Simulation summary

SrHfAs2 [R-3m]; r2SCAN; bulk modulus: 74 GPa
PuHBr2 [P63/mmc]; r2SCAN+rVV10; electron density of states mass: 20 m_e; effective density of conduction states at 300 K: 2.2e+21 per cm³; distance to the next conduction band of its spin: 0.00 eV; hole mass: 26 m_e; hole density of states mass: 17 m_e; effective density of valence states at 300 K: 1.8e+21 per cm³
TaFeNiRh [Pmmm]; r2SCAN; permittivity at 633 nm (ε1): 18; permittivity at 633 nm (ε2): 39
Y3Ir4P4 [Immm]; r2SCAN (remark: metallic, and in good metals electrons carry most of the heat); bulk over shear modulus: 2.02; longitudinal sound speed: 5.35 km/s; transverse sound speed: 2.92 km/s; mean sound speed: 3.26 km/s; Debye temperature: 376 K; minimum lattice thermal conductivity: 0.93 W/(m K)
FeTaTe2 [P21/c]; r2SCAN+rVV10; elastic constant (C11): 50.1 GPa; elastic constant (C12): 14.0 GPa; elastic constant (C13): 31.3 GPa; elastic constant (C22): 116 GPa; elastic constant (C23): 17.8 GPa; elastic constant (C33): 109 GPa
CaAuInGa [Amm2]; r2SCAN; nearest neighbours (Au–Ga): 2.72 Å; nearest neighbours (Au–In): 2.82 Å; nearest neighbours (Ca–Au): 2.97 Å
C14H18Cu2N2O14 [P-1]; r2SCAN+rVV10; field gradient Vzz (N): -6.70 ×10²¹ V/m²; field gradient's asymmetry (N): 0.41; quadrupole coupling size (N): 3.31 MHz; highest NQR line (N): 2.82 MHz; field gradient Vzz (Cu): -16.9 ×10²¹ V/m²; field gradient's asymmetry (Cu): 0.94
Sr2Ni3CuSn4 [P-4m2]; r2SCAN; states at the Fermi level: 0.49 per eV per atom
Cs2Sr2NpS6 [C2/m]; r2SCAN+rVV10; band centre from the valence band top (filled shells, S 3p): -1.29 eV
Zr2RuPt5 [Pbam]; r2SCAN; states at the Fermi level: 0.58 per eV per atom
Fr3CoCl5 [I4/mcm]; r2SCAN+U+rVV10; nearest neighbours (Co–Cl): 2.27 Å; nearest neighbours (Fr–Cl): 3.47 Å
Hf4Ti2C3S3 [C2/c]; r2SCAN; calculated band gap with spin-orbit coupling: 0.00 eV
CaCuVTe3 [P21/m]; r2SCAN+rVV10; mean Bader basin volume (Ca): 14.7 Å³; mean Bader basin volume (Cu): 14.4 Å³; mean Bader basin volume (V): 12.3 Å³; mean Bader basin volume (Te): 36.4 Å³
TiMnAs2 [P-3m1]; r2SCAN; mean Bader charge (Ti): 1.46 e; mean Bader charge (Mn): 0.91 e; mean Bader charge (As): -1.18 e
BaTeF6 [P21/c]; r2SCAN; electrons per atom (filled shells, F 2p): 5.7; band centre from the valence band top (filled shells, F 2p): -2.91 eV
Tl3YBi2S6 [C2/m]; r2SCAN; r2SCAN gap without the coupling: 1.24 eV
Sr6YSc(BO3)6 [R-3]; r2SCAN; elastic constant (C15): 8.0 GPa
RuOBr2 [Immm]; r2SCAN+rVV10; magnetic moment: 0.00 μB per atom
MnRhPtGa [I-4m2]; r2SCAN; sizes of spin moments (with spin-orbit coupling, Mn): 3.92 μB
RbEu(SO4)2 [C2/c]; r2SCAN; electrons per atom (filled shells, S 3p): 1.2; band centre from the valence band top (filled shells, S 3p): -5.95 eV; electrons per atom (filled shells, O 2p): 4.8; band centre from the valence band top (filled shells, O 2p): -2.66 eV
C13H14N2O4 [P21]; r2SCAN+rVV10; gap slope with pressure: -83.6 meV/GPa; calculated gap slope with log volume: 1.24 eV; calculated least direct gap slope with log volume: 1.43 eV; hydrostatic bulk modulus: 14.9 GPa
Mn2Co2GaGe [Pmc21]; r2SCAN; nearest neighbours (Co–Ge): 2.33 Å; nearest neighbours (Co–Ga): 2.39 Å; nearest neighbours (Mn–Co): 2.52 Å
NaGaHfBr6 [P-31c]; r2SCAN with spin–orbit coupling; valence spin splitting: 0.00 meV; valence spin splitting coefficient α: 0.00 eV Å; conduction spin splitting: 0.00 meV; conduction spin splitting coefficient α: 0.00 eV Å
Y2ScIn3Se6 [C2/m]; r2SCAN+rVV10; bulk over shear modulus: 1.70; longitudinal sound speed: 3.84 km/s; transverse sound speed: 2.21 km/s; mean sound speed: 2.45 km/s; Debye temperature: 243 K; minimum lattice thermal conductivity: 0.51 W/(m K)
Nb2V4Zn3N3 [C2/c]; r2SCAN; mean Bader charge (Nb): 1.12 e; mean Bader charge (V): 1.15 e; mean Bader charge (Zn): -0.57 e; mean Bader charge (N): -1.71 e
C21H14F2OS [P21]; HSE06; calculated least direct gap: 3.45 eV; calculated band gap with spin-orbit coupling: 3.38 eV
VNi [Pmma]; r2SCAN with spin–orbit coupling; orbital moments (spins along a, V): -0.008 μB; orbital moments (spins along c, V): -0.004 μB
RbPuO3Cl [P21/m]; r2SCAN; distance to the next valence band of its spin: 0.14 eV
YPd12In3 [P4/mmm]; r2SCAN; mean Bader basin volume (Y): 13.1 Å³; mean Bader basin volume (Pd): 17.0 Å³; mean Bader basin volume (In): 14.7 Å³
C11H16ClNO2 [P-1]; r2SCAN+rVV10; calculated least direct gap slope with log volume: -1.54 eV; hydrostatic bulk modulus: 14.8 GPa
Sc4RuPd2Sn [R-3m]; r2SCAN; volume: 18.6 Å³ per atom
IrVTe4 [Cm]; r2SCAN+rVV10; shear modulus: 21.0 GPa; Young's modulus: 54.1 GPa; Poisson ratio: 0.29; density: 8.26 g/cm³; hydrostatic bulk modulus: 37.4 GPa; universal anisotropy index: 2.7